Within ωB97M-V//ωB97X-D3(BJ), the electron-induced ion-pair dissociation of gaseous NiCl₂(OH₂) into H₂O⁺ and NiCl₂⁻ (remark: not checked against measurements) is found to have a 0 K thermochemical threshold energy of 10.29 eV. the gas-phase dissociative ionization e⁻ + TeHPh → TePh + H⁺ + 2 e⁻ was studied in PBE0-D3(BJ)//ωB97X-D3(BJ) (remark: not checked against measurements), where its 0 K thermochemical threshold energy equals 16.18 eV. Within B2GP-PLYP-D3(BJ)//ωB97X-D3(BJ), the gas-phase dissociative electron attachment e⁻ + GaH2(NMe2) → GaH2 + NMe2⁻ (remark: not checked against measurements) is found to have a 0 K thermochemical threshold energy of 3.06 eV. Within r²SCAN-D4//ωB97X-D3(BJ), the reaction AlH₂(SH)(g) + e⁻ → AlH(SH)⁺(g) + H⁻(g) + e⁻ (remark: not checked against measurements) is found to have a 0 K thermochemical threshold energy of 9.99 eV. the gas-phase dissociative electron attachment e⁻ + PdCp(allyl) → PdCp + allyl⁻ was studied in ωB97M-V//ωB97X-D3(BJ) (remark: not checked against measurements; a structure keeps a stray imaginary mode), where its 0 K thermochemical threshold energy equals 2.30 eV. the gas-phase dissociative electron attachment e⁻ + C6H5F → Ph⁻ + F (parent molecule: fluorobenzene) was studied in r²SCAN-D4//ωB97X-D3(BJ) (remark: not checked against measurements), where its 0 K thermochemical threshold energy equals 4.46 eV. Within B2GP-PLYP-D3(BJ)//ωB97X-D3(BJ), the gas-phase dissociative electron attachment e⁻ + SeH(OiPr) → Se(OiPr) + H⁻ (remark: not checked against measurements) is found to have a 0 K thermochemical threshold energy of 2.31 eV. the reaction InH₃(AsH₃)(g) + e⁻ → InH₂(AsH₃)⁺(g) + H⁻(g) + e⁻ was studied in B2GP-PLYP-D3(BJ)//ωB97X-D3(BJ) (remark: not checked against measurements), where its 0 K thermochemical threshold energy equals 8.33 eV. the reaction BF(OH)(g) + e⁻ → B(OH)⁺(g) + F⁻(g) + e⁻ was studied in ωB97M-V//ωB97X-D3(BJ) (remark: not checked against measurements), where its 0 K thermochemical threshold energy equals 11.34 eV. the EI fragmentation of gaseous W(NO) to W⁺ (W(NO) + e⁻ → W⁺ + NO + 2e⁻) was studied in CCSD(T)//ωB97X-D3(BJ) (remark: not checked against measurements; a large triples correction; a ground state's spin is unsure), where its 0 K thermochemical threshold energy equals 10.55 eV. Within ωB97M-V//ωB97X-D3(BJ), the gas-phase ion-pair formation e⁻ + TaF5(NHMe2) → TaF4(NHMe2)⁺ + F⁻ + e⁻ (remark: not checked against measurements) is found to have a 0 K thermochemical threshold energy of 9.21 eV. the gas-phase dissociative electron attachment e⁻ + SnH3(OMe) → SnH2(OMe) + H⁻ was studied in r²SCAN-D4//ωB97X-D3(BJ) (remark: not checked against measurements), where its 0 K thermochemical threshold energy equals 2.31 eV. Within B2GP-PLYP-D3(BJ)//ωB97X-D3(BJ), the gas-phase dissociative electron attachment e⁻ + SnMe4 → SnMe3⁻ + CH3 (remark: not checked against measurements) is found to have a 0 K thermochemical threshold energy of 1.37 eV. Within ωB97M-V//ωB97X-D3(BJ), the reaction YCl₂(NCO)(g) + e⁻ → YCl(NCO)⁻(g) + Cl(g) (remark: not checked against measurements) is found to have a 0 K thermochemical threshold energy of 3.75 eV. the gas-phase electron-impact dissociative ionization SiH₂ClI + e⁻ → I⁺ + SiH₂Cl + 2e⁻ was studied in ωB97M-V//ωB97X-D3(BJ) (remark: not checked against measurements), where its 0 K thermochemical threshold energy equals 13.46 eV. the gas-phase dissociative ionization e⁻ + SiMe(NHMe) → SiMe⁺ + NHMe + 2 e⁻ was studied in r²SCAN-D4//ωB97X-D3(BJ) (remark: not checked against measurements), where its 0 K thermochemical threshold energy equals 11.25 eV. Within CCSD(T)//ωB97X-D3(BJ), the breakup of a free Al(CF₃) molecule into atomic aluminum and CF₃⁻ on electron capture (remark: not checked against measurements) is found to have a 0 K thermochemical threshold energy of 1.33 eV. Within r²SCAN-D4//ωB97X-D3(BJ), the gas-phase dissociative electron attachment e⁻ + LaH(OMe)2 → La(OMe)2 + H⁻ (remark: not checked against measurements) is found to have a 0 K thermochemical threshold energy of 1.99 eV. the ionizing electron–ZrCl₄(AsH₃) collision producing ZrCl₄ + AsH₃⁺ + 2e in the gas phase was studied in r²SCAN-D4//ωB97X-D3(BJ) (remark: not checked against measurements), where its 0 K thermochemical threshold energy equals 9.97 eV. the gas-phase dissociative ionization e⁻ + GeH3(OtBu) → GeH3⁺ + OtBu + 2 e⁻ was studied in ωB97M-V//ωB97X-D3(BJ) (remark: not checked against measurements), where its 0 K thermochemical threshold energy equals 11.59 eV. the gas-phase dissociative ionization e⁻ + Ti(NH2)2(NMe2)2 → Ti(NH2)(NMe2)2 + NH2⁺ + 2 e⁻ was studied in r²SCAN-D4//ωB97X-D3(BJ) (remark: not checked against measurements), where its 0 K thermochemical threshold energy equals 14.84 eV. the gas-phase dissociative ionization e⁻ + MoOS → MoO⁺ + S + 2 e⁻ was studied in B2GP-PLYP-D3(BJ)//ωB97X-D3(BJ) (remark: not checked against measurements; a ground state's spin is unsure), where its 0 K thermochemical threshold energy equals 12.39 eV. the reaction MoO₂H(g) + e⁻ → MoO₂⁻(g) + H(g) was studied in r²SCAN-D4//ωB97X-D3(BJ) (remark: not checked against measurements), where its 0 K thermochemical threshold energy equals 1.04 eV. Within PBE0-D3(BJ)//ωB97X-D3(BJ), the gas-phase dissociative electron attachment e⁻ + ReOBr → ReBr⁻ + O (remark: not checked against measurements; includes a large, rough spin-orbit shift) is found to have a 0 K thermochemical threshold energy of 4.86 eV.